| formula | symmetry | functional | result |
|---|---|---|---|
| Cu2ZnGeTe2Se2 | P1 | DFT-r2SCAN | maximum phonon frequency at Γ (simulation cell) 238.0 cm⁻¹; alloy formation enthalpy from the I-4 parent compounds Cu2ZnGeTe4 and Cu2ZnGeSe4 12.71 meV atom⁻¹ |
| HfZr2GeO8 | I-42m | r2SCAN+D3(BJ) | maximum phonon frequency at Γ (simulation cell) 771.6 cm⁻¹; alloy formation enthalpy from the I-42m parent compounds Zr3GeO8 and Hf3GeO8 -0.998 meV atom⁻¹ |